Computed values

At the r2SCAN meta-GGA level, tetragonal HfZr2Pt4Bi4 in I-42m (shear strain of +3.38% between the [100] and [001] directions) shows an energy relative to the unstrained cell of 4.094 meV/atom and a shear stress of 1.577 GPa. According to HSE06 hybrid DFT, HoFe3Cu2 in P6/mmm has a calculated band gap of 0.0 eV. At the r2SCAN meta-GGA level, orthorhombic ZrNb2Ti3Ge2Si in Amm2 (under biaxial strain of +1.2% in the (010) plane) shows a volume of 17 Å³/atom. According to HSE06 hybrid DFT, tetragonal ordered Al0.8Ga0.2P in I-4 (lattice fixed to that of Al4GaAs5) has a calculated smallest direct gap of 2.891 eV. According to DFT-LDA, tetragonal RhPdNi2Sn2 in P4mm has a calculated band gap of 0.0 eV. At the PET-OMat-S (machine-learned potential) level, tetragonal MnFe5In4 in P4/mmm shows a formation energy of 0.3 eV/atom. According to MVS, monoclinic Pd3Co2In2 in C2/m (under biaxial strain of +1.5% in the (100) plane) has a spin polarisation near the Fermi level of -58.23 % and a largest spin moment on one atom of 1.978 μB. According to OFR2, hexagonal FePdS2 in P-6m2 has a density of states within about 0.2 eV of the Fermi level of 0.802 states/eV per atom, a mean Fermi velocity of 2.690 10⁵ m/s, a spin polarisation near the Fermi level of -15.30 % and a largest spin moment on one atom of 1.763 μB. At the r2SCAN+D3(BJ) level, monoclinic C3Cl3BrN2S3 in P21/m shows a volume of 21 Å³/atom. According to rev-vdW-DF2, hexagonal WV2S4Se2 in P-6m2 has a net magnetic moment of 0.2 μB/atom. According to OFR2, monoclinic NbMoRu2Co2 in Cm (under biaxial strain of -1.5% in the (001) plane) has a density of states within about 0.4 eV of the Fermi level of 1.052 states/eV per atom. According to optPBE-vdW, monoclinic Mn7In2O6 in C2/m has a net magnetic moment of 1.9 μB/atom. At the r2SCAN meta-GGA level, monoclinic Pb5ZnSe6 in C2/m (uniaxially strained by +2% along [001]) shows a longest distance from Zn to its first shell of neighbours of 2.442 Å and a mean transverse strain of -0.552 %. At the rVV10 level, triclinic C10H6Se2 in P-1 (lattice fixed to that of C10H6S2) shows a mean electron effective mass of 1.30 m_e. At the r2SCAN meta-GGA level, triclinic Mg3ZnPb2S4Se2 in P1 shows a volume of 26 Å³/atom. At the MACE-MPA-0 (machine-learned potential) level, monoclinic CoPtNi4 in C2/m shows a lowest optical phonon at the zone centre (negative if imaginary) of 124.2 cm⁻¹.